Simulation summary

clean Si0.75Ge0.25(001)-2×1, strained to the lattice of Si (−1.0%), reaction Si2H6(g) → Si2H5* + H* (dissociative adsorption) at the two atoms of one dimer (bare Si and bare Si), 2.36 nm² cell / transition-state theory on RPBE//r2SCAN+rVV10 (remark: r2SCAN+rVV10 missed its lab check on barriers; one random arrangement of the alloy) / log10(rate/s⁻¹) per free site from the gas at 1 Torr, 400 °C -2.0 / log10(rate/s⁻¹) per free site from the gas at 1 Torr, 600 °C -1.3 / log10(rate/s⁻¹) per free site from the gas at 1 Torr, 800 °C -0.8 / log10(rate/s⁻¹) per free site from the gas at 1 Torr, 1000 °C -0.4